Calculated properties

rhombohedral C2Hf2N3Ti3 (space group R3m), point defect Zr_Hf (site 1 of 2), 1 in 8 by PBEsol => density of states N(E) averaged over approximately EF ± 0.4 eV 0.304 states/eV per atom
bct Sn (space group I4/mmm), point defect C_i^{0}, 32-atom cell by PBEsol (remark: doubtful: the k-mesh, or the interpolation on it, may be too coarse) => density of states N(E) averaged over approximately EF ± 0.4 eV 0.559 states/eV per atom
trigonal hafnium zirconium tantalum sulfide HfZr2TaS8 (space group P3m1) by r²SCAN => density of states N(E) averaged over approximately EF ± 0.4 eV 0.204 states/eV per atom
tetragonal intermetallic TaNbRu6 (space group P4/mmm), point defect Ir_Ru (next to 8 Ru and 4 Ta), 1 in 24 by r²SCAN => density of states N(E) averaged over approximately EF ± 0.4 eV 1.052 states/eV per atom
rhombohedral CSi3 (space group R3m), point defect Sb_C, 1 in 7 by revTPSS => density of states N(E) averaged over approximately EF ± 0.4 eV 0.196 states/eV per atom
cubic intermetallic LuAu2In (space group Fm-3m), point defect Lu_In^{0}, 32-atom cell by PBE => density of states N(E) averaged over approximately EF ± 0.4 eV 0.393 states/eV per atom
hexagonal Ge2Pd6Si (space group P-6) by r²SCAN => density of states N(E) averaged over approximately EF ± 0.4 eV 0.217 states/eV per atom
Ge2SSe3, point defect V_Se^{0} (site 1 of 3) in a sheet, 36-atom cell by PBE+D3(BJ) => density of states N(E) averaged over approximately EF ± 0.4 eV 0.221 states/eV per atom
cubic intermetallic AlVRe2 (space group F-43m) by LDA => density of states N(E) averaged over approximately EF ± 0.4 eV 0.899 states/eV per atom, enthalpy of mixing ΔH_mix from the Fm-3m end members AlRe3 and AlV3 -99.92 meV atom⁻¹
TaNb3S4Se4 (space group P3m1), neutral Nb vacancy (site 1 of 3), 36-atom cell by r²SCAN+D3(BJ) (remark: doubtful) => density of states N(E) averaged over approximately EF ± 0.4 eV 0.551 states/eV per atom
rhombohedral CuGe2PdSi2 (space group R3m), point defect Sb_Si (10-fold site), 1 in 8 by LDA => density of states N(E) averaged over approximately EF ± 0.4 eV 0.378 states/eV per atom
trigonal indium gallium telluride In2GaTe3 (space group P-3m1) by PBE => density of states N(E) averaged over approximately EF ± 0.4 eV 0.449 states/eV per atom
Ba2TiTaO6 (space group P4/mmm) by BLYP => density of states N(E) averaged over approximately EF ± 0.4 eV 0.216 states/eV per atom
oP10-B4Cr by PBE => density of states N(E) averaged over approximately EF ± 0.4 eV 0.129 states/eV per atom
hexagonal tantalum lead selenide TaPbSe2 (space group P-6m2) by PBE (remark: doubtful) => density of states N(E) averaged over approximately EF ± 0.4 eV 0.333 states/eV per atom
tetragonal intermetallic KIn2Ga2 (space group I4/mmm), point defect Ga_In^{0}, 25-atom cell by PBEsol => density of states N(E) averaged over approximately EF ± 0.4 eV 0.312 states/eV per atom